{"formula": "Y atom inserted into amorphous Ta2N", "case": "relaxed from the largest voids, mean over sites", "xc": "PBEsol on r2SCAN geometries", "remark": "not checked against measurements; a learned potential made the glass; the glass settled further at some sites", "solution energy with respect to elemental bulk Y [eV]": 0.00}
{"formula": "H-transfer step from adsorbed CH3C(CH2)NC to the Ni(111) surface, CH3C(CH2)NC* → CH3C(CH)NC* + H*", "xc": "RPBE//rev-vdW-DF2", "remark": "not checked against measurements", "reaction energy with each species adsorbed separately [eV]": -0.22}
{"formula": "the aqueous reaction CH3C(O)OOH + SiH(GeH3)(SiH3)2 → CH3COOH + SiH(SiH3)2(OGeH3)", "case": "undissociated molecules at 1 mol/L in pure water, no explicit solvent", "xc": "ωB97M-V/C-PCM//B3LYP-D4", "remark": "checked against only a few measurements", "Gibbs free energy change for the reaction at 25 °C [kJ/mol]": -401.6}
{"formula": "gas-phase reaction Co(CO)3(NO) → Co(CO)2(NO) + CO", "xc": "PBE0-D3(BJ)", "initial-state Co-C bond length for the ligand that is lost [Å]": 1.803, "total bond order to the leaving ligand (Wiberg-Mayer analysis)": 0.65, "reciprocal of the compliance constant of the bond that breaks [N/m]": 228, "net Bader charge on the leaving group in the reactant [e]": -0.13, "electronic dissociation energy with fragments kept at their geometries in the reactant [kJ/mol]": 171}
{"formula": "clean CoSi2(111) surface with Si–Co–Si trilayer termination", "case": "C atom (bonded to 3 H and Pt; 6.3 Å above the adsorbate-free surface's top heavy atom) of intact adsorbed Pt(MeCp)Me3, coverage 0.91 per nm²", "xc": "RPBE ΔSCF on r2SCAN+rVV10 geometries", "remark": "not checked against measurements; a charge-transfer final state, so the main line may lie higher", "C 1s core-level shift (CLS) referenced to C bonded to 3 H and Pt in a free MeCpPtMe3 molecule, with the adsorbate-free substrate's work function added [eV]": -0.03}
{"formula": "Bi-doped Cu(111)/bilayer graphene coincidence interface", "case": "one solute atom per 0.66 nm², matched at 12:13 surface cells, rotated by 16.1°, graphene strained by -1.5% and -1.5%", "xc": "r2SCAN+rVV10", "remark": "the same calculation in r2SCAN missed its lab check; an idealized interface, with no sites tried inside the graphene", "Rice-Wang strengthening energy per solute atom (negative if embrittling) with the solute on the graphene fracture surface [eV]": 2.70, "change in the work of separation per area (solute on the graphene fracture surface) [J/m²]": 0.66}
{"formula": "Si(111), with one H on each top Si atom", "case": "etch step (*Si)SiCl3 → *SiCl + SiCl2(g) (SiCl2 leaving; once the site has reacted with 2 HCl), 1.15 nm² cell", "xc": "HSE06-D3(BJ)//r2SCAN+rVV10 with a CCSD(T) cluster correction", "remark": "r2SCAN+rVV10 missed its lab check on barriers", "barrier height [eV]": 2.08, "ETS − E_products(ads) [eV]": 0.68, "maximum energy climb along the path through desorption, from any state to a later one [eV]": 2.08}
{"formula": "second transition state in the aqueous cleavage of the Si-Si bond of Si(OH)3-SiH2BH3⁻ (a cluster model of boron-doped silicon) by HF", "case": "3 further explicit waters, etchant at 1 mol/L, associative path; at this point: Si-Si breaks and 2 H transfers", "xc": "B3LYP-D4/C-PCM", "distance between the central Si and the leaving Si [Å]": 3.191, "abs(ν_imag) [cm^-1]": 252}